Computed values

We ran LDA on GaInO2 (P6_3/mmc, No. 194) and found that its density is 7.301 g cm⁻³, its mean NN distance is 2.046 angstrom, its unit cell dimension a is 2.963 angstrom, its c lattice constant is 12.95 angstrom and its mean distance between the indium site and the 2 closest atoms is 2.232 angstrom. When CaAg5 (P6/mmm) is calculated with PBEsol, the density is 7.981 g cm⁻³, the mean NN distance is 2.837 angstrom, the unit cell dimension a is 5.507 angstrom, the c lattice constant is 4.589 angstrom and the mean distance between the calcium site and the 18 closest atoms is 3.450 angstrom. We ran rev-vdW-DF2 on Pb3SiC2 (P3m1, No. 156) and found that its density is 8.997 g cm⁻³, its mean NN distance is 2.264 angstrom, its unit cell dimension a is 3.373 angstrom, its c lattice constant is 12.62 angstrom and its average distance from the Pb site to its first coordination shell is 2.365 angstrom. When Ir2VTa (P4/mmm, No. 123) is calculated with PBEsol, the density is 17.61 g cm⁻³, the mean NN distance is 2.659 angstrom, the unit cell dimension a is 2.805 angstrom, the c lattice constant is 7.385 angstrom and the mean distance between the iridium site and the 13 closest atoms is 2.793 angstrom. When Pt4S3Se3Te2 (Pm) is calculated with PBE+D3(BJ), the density is 9.203 g cm⁻³, the mean NN distance is 2.475 angstrom, the unit cell dimension a is 6.279 angstrom, the lattice parameter b is 3.696 angstrom, the c lattice constant is 11.08 angstrom and the lattice parameter β (conventional cell) is 106.2 degrees. We ran PBEsol on BiCuRb2F6 (P4/mmm, No. 123) and found that its density is 4.949 g cm⁻³, its mean NN distance is 2.349 angstrom, its unit cell dimension a is 4.454 angstrom, its c lattice constant is 9.427 angstrom and its mean distance between the rubidium site and the 4 closest atoms is 2.826 angstrom. When Nb3ZrN4 (C2/m) is calculated with r2SCAN, the density is 7.961 g cm⁻³, the mean NN distance is 2.185 angstrom, the unit cell dimension a is 10.41 angstrom, the lattice parameter b is 3.124 angstrom, the c lattice constant is 5.538 angstrom and the lattice parameter β (conventional cell) is 99.36 degrees. When AlAuMn6C2 (P4/mmm, No. 123) is calculated with PBEsol, the density is 8.632 g cm⁻³, the mean NN distance is 2.056 angstrom, the unit cell dimension a is 3.797 angstrom, the c lattice constant is 7.705 angstrom and the mean distance between the gold site and the 12 closest atoms is 2.765 angstrom. When delta-TiN is calculated with PBE, the density is 5.366 g cm⁻³, the mean NN distance is 2.123 angstrom, the unit cell dimension a is 4.247 angstrom and the mean distance between the nitrogen site and the 6 closest atoms is 2.123 angstrom. In the lab, TiN (Fm-3m) shows a density of 5.4 g/cm³ (face-centred cubic, 298 K) and a = 4.246 Å (cubic, 298 K). When PbBa3S4 (Pm-3m, No. 221) is calculated with PBEsol, the density is 5.082 g cm⁻³, the mean NN distance is 3.125 angstrom, the unit cell dimension a is 6.251 angstrom and the mean distance between the lead site and the 6 closest atoms is 3.125 angstrom. We ran PBE+D3(BJ) on Re2W2S3Se5 (P3m1, No. 156) and found that its density is 9.154 g cm⁻³, its mean NN distance is 2.463 angstrom, its unit cell dimension a is 3.214 angstrom, its c lattice constant is 24.96 angstrom and its mean distance between the rhenium site and the 6 closest atoms is 2.470 angstrom. When NbW3S5Se3 (P3m1, No. 156) is calculated with rev-vdW-DF2, the density is 7.495 g cm⁻³, the mean NN distance is 2.474 angstrom, the unit cell dimension a is 3.252 angstrom, the c lattice constant is 25.19 angstrom and the mean distance between the niobium site and the 6 closest atoms is 2.515 angstrom.